{"formula": "Cs₂TlCuF₆", "sg": "Cmmm", "xc": "DFT (r2SCAN)", "calculated density [g/cm³]": 5.86, "decomposition energy (negative if stable) [meV/atom]": -2, "energy of cohesion [eV atom⁻¹]": 3.66}
{"formula": "CaEuSi₂O₆", "sg": "Fm-3m", "xc": "DFT (r2SCAN)", "calculated density [g/cm³]": 5.99, "decomposition energy (negative if stable) [meV/atom]": 246, "energy of cohesion [eV atom⁻¹]": 6.06, "DOS at the Fermi level [per eV per atom]": 0.17}
{"formula": "BaMgSiS₄", "sg": "Ama2", "xc": "r2SCAN+rVV10", "calculated density [g/cm³]": 2.96, "decomposition energy (negative if stable) [meV/atom]": 24, "energy of cohesion [eV atom⁻¹]": 4.63}
{"formula": "BaO", "sg": "P-6m2", "lab value": "BaO (Fm-3m): cohesive energy 5.12 eV per atom (atomization enthalpy at 298 K, from measured heats, thermochemical cycle); BaO (rock salt, Fm-3m): density 5.992 g/cm³ (298 K, X-ray density)", "xc": "DFT (r2SCAN)", "calculated density [g/cm³]": 6.20, "decomposition energy (negative if stable) [meV/atom]": 116, "energy of cohesion [eV atom⁻¹]": 5.08}
{"formula": "LuNiPb", "sg": "Pnma", "xc": "DFT (r2SCAN)", "calculated density [g/cm³]": 12.16, "decomposition energy (negative if stable) [meV/atom]": 11, "energy of cohesion [eV atom⁻¹]": 4.36, "DOS at the Fermi level [per eV per atom]": 0.41}
{"formula": "Ba₄MgHgP₄", "sg": "Cm", "xc": "r2SCAN+rVV10", "calculated density [g/cm³]": 4.93, "decomposition energy (negative if stable) [meV/atom]": 18, "energy of cohesion [eV atom⁻¹]": 3.67}
{"formula": "Sr₅PtCd₂", "sg": "Fmmm", "xc": "DFT (r2SCAN)", "calculated density [g/cm³]": 4.93, "energy of cohesion [eV atom⁻¹]": 2.53}
{"formula": "GeSiP₂N₆", "sg": "C2/c", "xc": "DFT (r2SCAN)", "calculated density [g/cm³]": 4.66, "energy of cohesion [eV atom⁻¹]": 4.89}